Simulation summary

Al4InGaP4As2 (space group Cm), +3% uniaxial strain along [001] / PBEsol / theoretical E_gap: 1.22 eV
Ba₂SnTiO₆ (space group P4/mmm), initial symmetry Pmm2 / HSEsol / theoretical E_gap: 3.92 eV
Sn2SiSSe5 (space group P3m1) / rVV10 / theoretical E_gap: 0.19 eV
SnSTe (space group P3m1) / LDA (VWN) / theoretical E_gap: 0.00 eV
BaPd₂S₄ (space group P2₁/m), -0.8% biaxial strain parallel to (001) / HSE06 / theoretical E_gap: 1.72 eV
FeCoRuGe (space group R3m) / HSE06 / theoretical E_gap: 0.00 eV
Ni₂Au (space group P3̄m1) / AM05 / theoretical E_gap: 0.00 eV
NpSb2 (space group Cmce) / PBEsol / theoretical E_gap: 0.00 eV
Ti₃SnSe₃Te₅ (space group P3m1), lattice fixed to that of Ti₃VSe₃Te₅ / HSE06 / theoretical E_gap: 0.00 eV
C₈H₂Cl₄O₄ (space group C2/m), P = 1.5 GPa / BEEF-vdW / theoretical E_gap: 3.42 eV
AuAlTe₂ (space group I4̄2d) / PBEsol / theoretical E_gap: 0.24 eV
Cd3HgTe4 (space group R3m) / HSE06 / theoretical E_gap: 0.94 eV [measured: Cd0.75Hg0.25Te (alloy, F-43m): optical gap 1.15 eV (film, electrodeposited as x = 0.72, annealed at 300 C with Hg loss, optical absorption)]